crystal	symmetry	theory	computed largest gap near EF [eV]	computed ε(lowest unoccupied) − ε(highest occupied) [eV]
Zn3SSe2	No. 156	HSE06	2.556	2.556